First-principles data

With PET-OMAD-S (machine-learned potential), we obtain for TaNbAu₃ in Cmcm a formation energy per atom of -0.15 eV atom⁻¹.

With r2SCAN, we obtain for BaCaScNbO₆ in F4̄3m a formation energy per atom of -3.34 eV atom⁻¹.

With LDA, we obtain for CaNb₂Ir₂ in I4/mmm a formation energy per atom of -0.42 eV atom⁻¹.

With RPA@r2SCAN, we obtain for NbPtGa in F4̄3m a formation energy per atom of -0.63 eV atom⁻¹.

With PBEsol, we obtain for lithium hydroselenide in R3m a formation energy per atom of -0.59 eV atom⁻¹.

With LDA, we obtain for discandium carbide in Fd3̄m (remark: doubtful: it includes the strain energy of another functional's geometry) a formation energy per atom of -0.48 eV atom⁻¹.

With SCAN+rVV10, we obtain for HfAuZnIn in F-43m a formation energy per atom of -0.29 eV atom⁻¹.

Calculations on Nb₄Si₃GeS₄ in I4̄2m with TM (remark: doubtful: it includes the strain energy of another functional's geometry) yield a formation energy per atom of -0.83 eV atom⁻¹.

With MACE-MPA-0 (machine-learned potential), we obtain for SrZrTeO6 in P312 a formation energy per atom of -2.50 eV atom⁻¹.

Calculations on WMo2Al in P42/mmc with PET-OMAD-S (machine-learned potential) yield a formation energy per atom of -0.17 eV atom⁻¹.

With PBEsol, we obtain for potassium hexafluorophosphate in R3̄ a formation energy per atom of -2.85 eV atom⁻¹. In experiments on KPF6 (phase not stated), the formation enthalpy is -2337 kJ/mol, or -3.028 eV/atom.

With PBEsol, we obtain for CdPbGeO₄ in Pmc2₁ a formation energy per atom of -0.97 eV atom⁻¹.

Calculations on Zn2Si2P3As in C2 with vdW-DF3-opt2 yield a formation energy per atom of -0.29 eV atom⁻¹.

With PBEsol, we obtain for IrPdO4 in Cmmm a formation energy per atom of -0.67 eV atom⁻¹.

With PET-OMAD-S (machine-learned potential), we obtain for TiAg₂Sb in P4/mmm a formation energy per atom of -0.14 eV atom⁻¹.

Calculations on GaAl₄P₂N₃ in C2 with LDA (remark: doubtful: it includes the strain energy of another functional's geometry) yield a formation energy per atom of -0.98 eV atom⁻¹.

With vdW-DF3-opt2, we obtain for HfWSi in Fmmm a formation energy per atom of -0.41 eV atom⁻¹.

With PET-OMat-S (machine-learned potential), we obtain for LuPdAs in Pnma a formation energy per atom of -1.14 eV atom⁻¹.

Calculations on Mg₂Cd₂S₃Te in Cmmm with PET-OMat-S (machine-learned potential) yield a formation energy per atom of -0.78 eV atom⁻¹.

With r2SCAN+D3(BJ)+SOC, we obtain for YZrCu2Ga2 in P-6m2 a formation energy per atom of -0.55 eV atom⁻¹.

Calculations on LaCuSn3 in I4mm with rMS-RPBEl yield a formation energy per atom of -0.41 eV atom⁻¹.

Calculations on BaCaPH in P6₃mc with PET-OMat-S+D3(BJ) (machine-learned potential) yield a formation energy per atom of -0.91 eV atom⁻¹.

Calculations on BaSr2Mg2As4 in C2/m with PBEsol yield a formation energy per atom of -0.97 eV atom⁻¹.

With r2SCAN, we obtain for Ba10InGa in I4/mmm a formation energy per atom of -0.14 eV atom⁻¹.